DFT results

CoGe2 [I4/mcm], (101) surface, 9.4 Å film by DFT-r2SCAN -> surface energy per unit area 1.0 J/m2
(100)-oriented Al2In3Sb5 surface [Imm2, no. 44], t_film = 9.0 Å by DFT-HSE06 -> theoretical min. direct gap 1.313 eV
MnCsO6At [P312, no. 149], point defect Cu_i^{0}, periodic cell with 27 atoms by DFT-r2SCAN -> total magnetic moment per cell 8 μ_B, maximum site-projected spin moment 2.697 μ_B
(110)-oriented SnZnRhRu surface [F-43m, no. 216], t_film = 8.7 Å by DFT-r2SCAN -> work function Φ 4.7 eV
Fe2Al3 [I4/mmm] by DFT (LDA) -> theoretical band gap 0.0 eV
Be3MnSe4 [P-43m, no. 215] by DFT-HSE06 (remark: not the ground state) -> conduction-band effective mass 0.48 m0
CuPt6Hf [P4/mmm, no. 123], point defect H_i^{0}, periodic cell with 32 atoms by DFT-PBEsol -> mean density of states in a window of roughly ±0.4 eV centred on EF 0.712 states/eV per atom
Y2SiS [I41/amd, no. 141] by DFT-r2SCAN -> mean density of states in a window of roughly ±0.4 eV centred on EF 0.196 states/eV per atom
CaMg14Hf [P-6m2], neutral Mg vacancy (next to 2 Hf and 10 Mg), 32-atom cell, from the pure elements by DFT-PBEsol -> E_f 1.5 eV
Y4As3Te [Pmmm], Se substituting for Te, 1 in 4 by HSE12s -> mean density of states in a window of roughly ±0.4 eV centred on EF 0.211 states/eV per atom
La2AsSb [P63/mmc, no. 194] by r2SCAN+rVV10 -> mean density of states in a window of roughly ±0.2 eV centred on EF 0.097 states/eV per atom
(001)-oriented Ni2CoSe4 surface [C2/m, no. 12], t_film = 10.6 Å by DFT-r2SCAN -> surface energy per unit area 1.0 J/m2
Zn5Ag2Ru [Fmmm, no. 69] by r2SCAN-L (remark: doubtful) -> mean density of states in a window of roughly ±0.4 eV centred on EF 0.363 states/eV per atom
Ga3InTeSe3 [Cm, no. 8], sheet, 1 monolayer by r2SCAN+D4 -> energy of cleavage 0.2 J/m2
Zn2Sr4La3Ba [Amm2, no. 38] by SevenNet-l3i5 (machine-learned potential) -> E_f -0.1 eV per atom
Hg3BeS4 [P1, no. 1], point defect Al_Hg (site 3 of 3), 1 in every 12 substituted by DFT-r2SCAN -> substitutional energy -2.1 eV
Sn3GeS4Se4, sheet by vdW-DF-C09 -> electron affinity 5.5 eV
(10-10)-oriented NiCo2La6 surface [P-31m, no. 162], t_film = 11.9 Å by DFT-PBEsol -> work function Φ 2.9 eV
G-phase Al16Ni7Ti6, point defect Ni_Al^{0} (12-fold site), periodic cell with 29 atoms by DFT-HSE06 -> mean density of states in a window of roughly ±0.4 eV centred on EF 0.281 states/eV per atom
MnCo2InN [P2/m], Bi substituting for In, 1 in 6 by DFT-r2SCAN (remark: not the ground state) -> mean density of states in a window of roughly ±0.4 eV centred on EF 0.508 states/eV per atom, DOS spin polarization near EF -48.02 %, total magnetic moment per cell 31.59 μ_B, maximum site-projected spin moment 3.107 μ_B
magnesium metasilicate perovskite, point defect Na_Mg, 1 in every 8 substituted by HLE17 -> total magnetic moment per cell 0.996 μ_B, maximum site-projected spin moment 0.105 μ_B
Pd8CuGe2 [Immm] by DFT-PBEsol -> θD from the mean sound velocity 296.2 K
(11-20)-oriented Al2NiPd3Zr2 surface [P3m1, no. 156], t_film = 6.3 Å by DFT-r2SCAN -> ⟨dNN⟩ 2.544 Å, vertical distance between the film's topmost and bottommost nuclei 4.305 Å, min. internuclear distance 2.408 Å
Ti2Si [P-62m] by DFT (LDA) (remark: doubtful: it includes the strain energy of another functional's geometry) -> E_f -0.7 eV per atom